Calculated properties

With r²SCAN, we obtain for the (11-1) surface of Cu16Cd7BeSi8S32 (Cm) a surface energy σ of 0.59 J m-2.

With r²SCAN, we obtain for a (20$\bar{2}$1) slab of LaPdCd intermetallic (P$\bar{6}$2m) a surface energy σ of 0.98 J m-2.

With r2SCAN+rVV10, we obtain for copper cadmium indium selenide (CuCdInSe$_3$) (I$\bar{4}$2d) an average volume per atom of 25.5 Å^3/atom.

Calculations on Co8Ni3 (C2/m) with r²SCAN yield a bulk modulus K of 219 GPa.

With r²SCAN, we obtain for SnHgCu$_2$Te$_3$S (Cm) a formation energy of -0.22 eV per atom.

Calculations on Pb$_3$Na$_6$P$_4$S$_{16}$ (R3m) with HSE06 yield a computed band gap E$_g$ of 3.28 eV. When Pb3Na6P4S16 (β, cubic) is measured, the band gap is 2.57 eV.

Calculations on mercury bismuth arsenide (HgBiAs) (Aem2) with r2SCAN+rVV10 yield an average volume per atom of 26.8 Å^3/atom.

With r²SCAN, we obtain for magnesium hafnium manganese nitride (Mg$_{15}$Hf$_{48}$MnN$_{16}$) (Fmm2) a formation energy of -0.75 eV per atom.

With r²SCAN, we obtain for lithium ruthenium silicide (LiRu$_8$Si$_{16}$) (C2/m) (no spin) an average volume per atom of 13.7 Å^3/atom.

Calculations on AgPrAsP (Pnma) with HSE06 (remark: 4f levels left out) yield a computed band gap E$_g$ of 0.00 eV.

With a hydrogen-like model (on r2SCAN's band mass), we obtain for interstitial Zn in Cd2OTe (I-42d) (remark: a hydrogen-like estimate) an E$_C$ − E$_D$ of 0.01 eV and an ionization energy of the deepest defect level, measured from the nearer band edge of 0.02 eV.

With the study of adsorption in HSE06 (starting from r2SCAN's structures), we obtain for the (11-20) surface of wurtzite ZnTe (P63mc) a ΔE$_{ads}$(CO) at the HSE06 level of -0.16 eV.

With DD-r2SCANH, we obtain for rubidium praseodymium cadmium telluride (RbPrCdTe$_3$) (Cmcm) (remark: 4f levels left out) a computed band gap E$_g$ of 2.54 eV.

With r²SCAN, we obtain for LaZn4 (Cmcm) a theoretical density of 6.96 g/cm^3, an energy relative to the most stable decomposition products of -15 meV/atom, a cohesive energy (E$_{coh}$) of 2.33 eV per atom and a density of states at the Fermi energy of 0.51 per eV per atom.

With r²SCAN, we obtain for scandium iridium oxide (Sc$_6$IrO$_{12}$) (R$\bar{3}$) a formation energy of -3.20 eV per atom.

Calculations on barium rhodium tantalum oxide (Ba$_7$RhTa$_{16}$O$_{48}$) (P$\bar{3}$1m) with PBEsol (remark: the magnetic order is undecided) yield a maximum magnetic moment on an individual atom of 2.21 Bohr magnetons, a μ$_{0M}$ of 0.03 T and a min(E$_{non}$-FM) − E$_{FM}$ of 0.0 meV per magnetic atom.

With r²SCAN, we obtain for magnesium chromium oxide (MgCrO$_4$) (C2/m) a theoretical density of 3.16 g/cm^3, an energy relative to the most stable decomposition products of 14 meV/atom and a cohesive energy (E$_{coh}$) of 5.01 eV per atom.

With r²SCAN, we obtain for hcp Co (no spin) a theoretical density of 9.84 g/cm^3, a cohesive energy (E$_{coh}$) of 4.19 eV per atom and a density of states at the Fermi energy of 2.556 per eV per atom. Experiment gives Co (P63/mmc) a cohesive energy of 428.4 kJ/mol. Experiment gives Co (α, hcp, P63/mmc) a density of 8.9 g/cm³ (293 K).

Calculations on potassium niobium sulfide (K$_3$Nb$_2$S$_{11}$) (C2/c) with r2SCAN+rVV10 yield a theoretical density of 2.63 g/cm^3, an energy relative to the most stable decomposition products of 3 meV/atom and a cohesive energy (E$_{coh}$) of 4.13 eV per atom.

Calculations on the (312) surface of HgCd4Te5 (I-4) with r2SCAN+rVV10 yield a surface energy σ of 0.35 J m-2.

With r2SCAN+rVV10, we obtain for Mo$_2$Te$_3$Se (P2$_1$/m) a bulk modulus K of 41 GPa.

Calculations on the (10-1) surface of NbS3-HP (P21/m) with r2SCAN+D4 yield a surface energy σ of 0.16 J m-2.

With r2SCAN+rVV10, we obtain for Ba$_2$GeAs$_2$ (P2$_1$/c) a bulk modulus K of 39 GPa.

Calculations on ZnAlON (Pca21) with the study of doping limits (r2SCAN+rVV10, against HSE06's band edges) yield a p-type doping limit above the VBM of 1.97 eV.